First-principles data

ZrPbTe4 (space group Cmc21) by vdW-DF-C09 (remark: doubtful: it includes the strain energy of another functional's geometry) → formation enthalpy -0.49 eV per atom
GeSiO4 (space group P-3m1) by PBEsol → electron band mass 0.48 mₑ
H2ScTa (space group Pmmm) by PBE → density of states within about 0.2 eV of the Fermi energy 0.371 states/eV per atom, average v_F 3.533 10⁵ m/s
PtSiZr (space group Pnma) by HSE06 → theoretical bandgap energy 0.00 eV
Ge3O8Si (space group P2/m), +0.8% isotropic strain within the (010) plane by rigid-ion Morse (force field) → elastic strain energy 1.719 meV per atom, mean in-plane stress σ_∥ (positive = tensile) 3.684 GPa
As2NbP2Ta (space group Cm), +3% strain along the [001] axis, no transverse cell relaxation by PBEsol → elastic strain energy 12.35 meV per atom, uniaxial stress (+ tensile, − compressive) 7.845 GPa
O7OsSr3Zr (space group I4mm) by optB88-vdW (remark: doubtful: it includes the strain energy of another functional's geometry) → formation enthalpy -2.96 eV per atom
T′-La2PdO4 (space group I4/mmm) by PBE (remark: doubtful) → density of states within about 0.2 eV of the Fermi energy 0.333 states/eV per atom
MoW (space group R3), under uniaxial strain of -0.5% in the [1-100] direction by PBE → theoretical bandgap energy 0.00 eV
BGa2N4Y (space group P3m1) by r2SCAN+rVV10 → orientationally averaged effective hole mass (harmonic average) 1.528 mₑ
N3NbTaTi (space group C2/m) by r2SCAN → cell volume per atom 10.3 A^3/atom
SnTe (space group Cmcm) by PW91 (remark: doubtful) → density of states within about 0.2 eV of the Fermi energy 0.030 states/eV per atom
HgS6Zn5 (space group Pm) by PBEsol+D3(BJ) → electron band mass 0.14 mₑ
AlAs4Ga3 (space group Pmm2), +3% strain along the [100] axis, no transverse cell relaxation by PET-OMAD-S (machine-learned potential) → elastic strain energy 7.193 meV per atom, uniaxial stress (+ tensile, − compressive) 3.306 GPa
FeSTe (space group Pmn21), +4.5% [001]/[100] shear strain by PBEsol → elastic strain energy 7.476 meV per atom, shear stress τ 3.207 GPa
ScAl2BN4 (space group Amm2) by PBE+D3(BJ) (remark: doubtful: the gap is so narrow that the bands may be inverted) → orientationally averaged effective hole mass (harmonic average) 2.330 mₑ